r2SCAN meta-GGA run on Al2IrO6 [P42/mnm] finished: bulk elastic modulus = 244 GPa
r2SCAN+rVV10 run on Ba3Mn2Cu4As2Te4 [I4/mmm] finished: theoretical Eg^dir = 0.47 eV
r2SCAN+U run on Mg10NbV5O16 [Cm] finished: enthalpy of formation = -2.65 eV/atom
r2SCAN+U+rVV10 run on Cu3FeGa2Rh2O9 [P-6m2] finished: atomic volume = 11.2 Å³ per atom
r2SCAN+rVV10 run on Co2Rh [P-3m1] finished: theoretical Eg = 0.00 eV
r2SCAN+rVV10 run on Au2S [P4/nmm], no spin finished: enthalpy of formation = 0.07 eV/atom
r2SCAN+rVV10 run on Mn4HTe2Br3 [P21] finished: modulus of rigidity (G) = 11 GPa, modulus of elasticity in tension = 27 GPa
r2SCAN+U fit to orders run on Fe3GaO6 [Pna21], transition: Curie finished: MFA Curie temperature from a fit to different magnetic orderings = 684 K, Weiss constant from a fit to ordered spin states = -798 K, spin-wave bandwidth from exchange constants fitted to magnetic orderings = 100 meV, magnon stiffness by total-energy mapping analysis = 174 meV Å²